Simulation summary

formula	system	method	remark	result
nitrogen vacancy near the Al2SiO5/GaN(0001) interface	0.8 Å deep in GaN from interface 2, the N-polar (000-1) face of GaN in contact with Al2SiO5, coordinated by 3 Ga and 1 Si	HSE06 hybrid DFT	one site in one model; includes a wider rearrangement of the stack; this method missed its lab check	effective correlation energy U (charge +2) -0.10 eV; effective correlation energy U (charge +1) 2.78 eV; effective correlation energy U (charge 0) -0.15 eV; effective correlation energy U (charge -1) 0.88 eV
(110) facet of MgF2	reaction Mg* + 2 F* + 2 Hacnac(g) → Mg vacancy + Mg(acnac)2(g) + 2 HF(g) (acnac = 4-iminopent-2-en-2-olate) at a top Mg atom (originally bonded to 5 F), 1.58 nm² surface cell	rev-vdW-DF2//r²SCAN+rVV10	r2SCAN+rVV10 missed its lab check on which materials etch	overall reaction energy per atom removed 4.68 eV